First-principles data

When the W$_3$GeSi$_5$(001) surface (space group C2) (d$_{slab}$ = 19.9 Å) is calculated with GGA-PBEsol, the workfunction is 4.41 eV.
We ran GGA-PBEsol on the Ti$_2$Mo$_5$(001) surface (space group C2/m) (d$_{slab}$ = 13.9 Å) and found that its workfunction is 3.94 eV.